Computed values

Q: What does CCSD(T)//ωB97X-D3(BJ) give for the gas-phase dissociative electron attachment e⁻ + iPrNH2 → NHiPr + H⁻ (parent molecule: isopropylamine) (remark: not checked against measurements)?
A: The thermochemical threshold energy at 0 K is 3.54 eV.

Task: estimate the PBE0-D3(BJ)//ωB97X-D3(BJ) result for the gas-phase dissociative ionization e⁻ + CH2=CMeCOOMe → CH3OC(O)CCH2⁺ (rearranged) + CH3 + 2 e⁻ (parent molecule: methyl methacrylate).
Answer: thermochemical threshold energy at 0 K 12.33 eV